Within r²SCAN+rVV10, the reaction SiH2Cl2(g) → SiH2Cl* + Cl* (dissociative adsorption) at neighbouring atoms of two dimers in one row (bare Ge and bare Ge) on Si(001)-(2×1):H surface, apart from the reacting sites (surface supercell of 2.36 nm²) is found to have a Si-Ge distance at the transition state (a bond that the reaction forms) of 2.60 Å, a Cl-Ge distance at the transition state (a bond that the reaction forms) of 2.44 Å, a Si-Cl distance at the transition state (a bond that the reaction breaks) of 2.30 Å and a lower bound on the transition state's imaginary frequency of 102 cm-1.